Calculations on free holes in BaSrMgSb2 in Cmc21 with r2SCAN+SOC (remark: The undoped crystal's own electrons and holes change the coefficient by 10 μV/K or more up to 10¹⁸ per cm³ at 900 K, and the second set's often at heavier doping and lower temperature too. Those values hang on the gap, and on giving electrons and holes the same relaxation time. r2SCAN usually makes a gap too narrow. HSE06 gives these bands a gap of 0.87 eV) yield a peak thermoelectric power factor per relaxation time at 300 K for a thermopower magnitude of 100 μV/K or more of 3.1 ×10¹⁰ W/(m K² s). Calculations on holes in CsAuSe3 in C2/c with r2SCAN+SOC (remark: The undoped crystal's own electrons and holes change the coefficient by 10 μV/K or more up to 10¹⁸ per cm³ at 900 K, and the second set's often at heavier doping and lower temperature too. Those values hang on the gap, and on giving electrons and holes the same relaxation time. r2SCAN usually makes a gap too narrow. HSE06 gives these bands a gap of 1.71 eV) yield a maximum PF/τ at 300 K of 7.0 ×10¹⁰ W/(m K² s), a maximum PF/τ at 600 K of 20 ×10¹⁰ W/(m K² s) and a maximum PF/τ at 900 K of 29 ×10¹⁰ W/(m K² s). Calculations on CB electrons in Rb2PtAs2 in Cmcm with r2SCAN+SOC (remark: The undoped crystal's own electrons and holes change the coefficient by 10 μV/K or more up to 10¹⁹ per cm³ at 600 K and up to 10²⁰ at 900 K, and the second set's often at heavier doping and lower temperature too. Those values hang on the gap, and on giving electrons and holes the same relaxation time. r2SCAN usually makes a gap too narrow. HSE06 gives these bands a gap of 1.15 eV) yield a maximum PF/τ at 300 K of 29 ×10¹⁰ W/(m K² s), a maximum PF/τ at 600 K of 54 ×10¹⁰ W/(m K² s) and a maximum PF/τ at 900 K of 71 ×10¹⁰ W/(m K² s). With HSE06+SOC, we obtain for CB electrons in cubic RhSi in P213 a maximum PF/τ at 300 K of 2.3 ×10¹⁰ W/(m K² s), a maximum PF/τ at 600 K of 7.8 ×10¹⁰ W/(m K² s) and a maximum PF/τ at 900 K of 13 ×10¹⁰ W/(m K² s). Calculations on free holes in CaAu2F12 in P-4m2 with HSE06+SOC (remark: The holes are so heavy that they may hop rather than move in bands, which the calculation assumes) yield a maximum PF/τ at 300 K of 9.5 ×10¹⁰ W/(m K² s), a maximum PF/τ at 600 K of 14 ×10¹⁰ W/(m K² s) and a maximum PF/τ at 900 K of 13 ×10¹⁰ W/(m K² s). With r2SCAN+SOC, we obtain for electrons in Tl2CdSnTe4 in I-42m (remark: The undoped crystal's own electrons and holes change the coefficient by 10 μV/K or more up to 10¹⁸ per cm³ at 600 K and up to 10¹⁹ at 900 K, and the second set's often at heavier doping and lower temperature too. Those values hang on the gap, and on giving electrons and holes the same relaxation time. r2SCAN usually makes a gap too narrow. HSE06 gives these bands a gap of 0.68 eV) a maximum PF/τ at 300 K of 11 ×10¹⁰ W/(m K² s), a maximum PF/τ at 600 K of 30 ×10¹⁰ W/(m K² s) and a maximum PF/τ at 900 K of 47 ×10¹⁰ W/(m K² s). With r2SCAN+SOC, we obtain for free holes in Ba2SiP2 in P21/c (remark: The undoped crystal's own electrons and holes change the coefficient by 10 μV/K or more up to 10¹⁸ per cm³ at 600 K and up to 10¹⁹ at 900 K, and the second set's often at heavier doping and lower temperature too. Those values, of which some even have their sign reversed, hang on the gap, and on giving electrons and holes the same relaxation time. r2SCAN usually makes a gap too narrow. HSE06 gives these bands a gap of 0.80 eV) a peak thermoelectric power factor per relaxation time at 300 K for a thermopower magnitude of 100 μV/K or more of 3.4 ×10¹⁰ W/(m K² s). Calculations on electrons in AlRhO3 in P63/mmc with HSE06+SOC yield a maximum PF/τ at 300 K of 26 ×10¹⁰ W/(m K² s), a maximum PF/τ at 600 K of 55 ×10¹⁰ W/(m K² s) and a maximum PF/τ at 900 K of 67 ×10¹⁰ W/(m K² s). Calculations on free holes in ZnRh2O4 spinel with HSE06+SOC yield a maximum PF/τ at 300 K of 32 ×10¹⁰ W/(m K² s), a maximum PF/τ at 600 K of 50 ×10¹⁰ W/(m K² s) and a maximum PF/τ at 900 K of 50 ×10¹⁰ W/(m K² s). Calculations on CB electrons in beta-Be(OH)2 with HSE06+SOC yield a maximum PF/τ at 300 K of 3.0 ×10¹⁰ W/(m K² s), a maximum PF/τ at 600 K of 8.5 ×10¹⁰ W/(m K² s) and a maximum PF/τ at 900 K of 15 ×10¹⁰ W/(m K² s). Calculations on CB electrons in Mg4P6ON12 in I-43m with HSE06+SOC yield a maximum PF/τ at 300 K of 3.1 ×10¹⁰ W/(m K² s), a maximum PF/τ at 600 K of 7.7 ×10¹⁰ W/(m K² s) and a maximum PF/τ at 900 K of 12 ×10¹⁰ W/(m K² s). With r2SCAN+SOC, we obtain for CB electrons in AgSc(CO3)2 in C2/c a maximum PF/τ at 300 K of 18 ×10¹⁰ W/(m K² s), a maximum PF/τ at 600 K of 36 ×10¹⁰ W/(m K² s) and a maximum PF/τ at 900 K of 42 ×10¹⁰ W/(m K² s). With r2SCAN+SOC, we obtain for free holes in ordered CdGeAs0.5P1.5 in C2 (remark: The undoped crystal's own electrons and holes change the coefficient by 10 μV/K or more up to 10¹⁸ per cm³ at 900 K, and the second set's often at heavier doping and lower temperature too. Those values hang on the gap, and on giving electrons and holes the same relaxation time. r2SCAN usually makes a gap too narrow. HSE06 gives these bands a gap of 1.34 eV) a maximum PF/τ at 300 K of 10 ×10¹⁰ W/(m K² s), a maximum PF/τ at 600 K of 34 ×10¹⁰ W/(m K² s) and a maximum PF/τ at 900 K of 58 ×10¹⁰ W/(m K² s). With r2SCAN+SOC, we obtain for free holes in Cu2MgSiSeS3 in Cm a maximum PF/τ at 300 K of 22 ×10¹⁰ W/(m K² s), a maximum PF/τ at 600 K of 50 ×10¹⁰ W/(m K² s) and a maximum PF/τ at 900 K of 65 ×10¹⁰ W/(m K² s). Calculations on CB electrons in BiNbO4 in C2/c with r2SCAN+SOC yield a maximum PF/τ at 300 K of 13 ×10¹⁰ W/(m K² s), a maximum PF/τ at 600 K of 30 ×10¹⁰ W/(m K² s) and a maximum PF/τ at 900 K of 42 ×10¹⁰ W/(m K² s). With HSE06+SOC, we obtain for free holes in GaTe in R3m a maximum PF/τ at 300 K of 2.9 ×10¹⁰ W/(m K² s), a maximum PF/τ at 600 K of 8.0 ×10¹⁰ W/(m K² s) and a maximum PF/τ at 900 K of 14 ×10¹⁰ W/(m K² s). With r2SCAN+SOC, we obtain for CB electrons in K3AuSe2 in R-3c a maximum PF/τ at 300 K of 4.0 ×10¹⁰ W/(m K² s), a maximum PF/τ at 600 K of 11 ×10¹⁰ W/(m K² s) and a maximum PF/τ at 900 K of 18 ×10¹⁰ W/(m K² s). With HSE06+SOC, we obtain for CB electrons in Ca2As in I4/mmm a peak thermoelectric power factor per relaxation time at 900 K for a thermopower magnitude of 100 μV/K or more of 23 ×10¹⁰ W/(m K² s). Calculations on CB electrons in Hf2TiNi4Sb4 in I-42m with r2SCAN+SOC (remark: The undoped crystal's own electrons and holes change the coefficient by 10 μV/K or more up to 10¹⁸ per cm³ at 600 K and up to 10¹⁹ at 900 K, and the second set's often at heavier doping and lower temperature too. Those values hang on the gap, and on giving electrons and holes the same relaxation time. HSE06 gives these bands a gap of 0.73 eV) yield a maximum PF/τ at 300 K of 16 ×10¹⁰ W/(m K² s), a maximum PF/τ at 600 K of 46 ×10¹⁰ W/(m K² s) and a maximum PF/τ at 900 K of 72 ×10¹⁰ W/(m K² s). Calculations on CB electrons in RhSbSe in P213 with HSE06+SOC yield a maximum PF/τ at 300 K of 19 ×10¹⁰ W/(m K² s), a maximum PF/τ at 600 K of 56 ×10¹⁰ W/(m K² s) and a maximum PF/τ at 900 K of 89 ×10¹⁰ W/(m K² s). With r2SCAN+SOC, we obtain for CB electrons in YAG (Y3Al5O12) in Ia-3d a maximum PF/τ at 300 K of 4.2 ×10¹⁰ W/(m K² s), a maximum PF/τ at 600 K of 12 ×10¹⁰ W/(m K² s) and a maximum PF/τ at 900 K of 16 ×10¹⁰ W/(m K² s). Calculations on electrons in TlCuHfSe3 in Cmcm with r2SCAN+SOC (remark: The undoped crystal's own electrons and holes change the coefficient by 10 μV/K or more up to 10¹⁸ per cm³ at 600 K and up to 10¹⁹ at 900 K, and the second set's often at heavier doping and lower temperature too. Those values hang on the gap, and on giving electrons and holes the same relaxation time. r2SCAN usually makes a gap too narrow. HSE06 gives these bands a gap of 1.19 eV) yield a maximum PF/τ at 300 K of 28 ×10¹⁰ W/(m K² s), a maximum PF/τ at 600 K of 52 ×10¹⁰ W/(m K² s) and a maximum PF/τ at 900 K of 68 ×10¹⁰ W/(m K² s). Calculations on CB electrons in CaAl2Se4 in Cccm with r2SCAN+SOC yield a maximum PF/τ at 300 K of 19 ×10¹⁰ W/(m K² s), a maximum PF/τ at 600 K of 42 ×10¹⁰ W/(m K² s) and a maximum PF/τ at 900 K of 55 ×10¹⁰ W/(m K² s). With HSE06+SOC, we obtain for CB electrons in ordered Hf0.5Ti0.5O2 in Cmmm a maximum PF/τ at 300 K of 23 ×10¹⁰ W/(m K² s), a maximum PF/τ at 600 K of 55 ×10¹⁰ W/(m K² s) and a maximum PF/τ at 900 K of 76 ×10¹⁰ W/(m K² s).